DFT results

rev-vdW-DF2 predicts that CHCH₂OH adsorbed on the Co(0001) surface has an O–H bond length in the adsorbate of 0.98 Å.
rev-vdW-DF2 gives CH₃CHOH adsorbed on the Ru(0001) surface an O–H bond length in the adsorbate of 0.98 Å.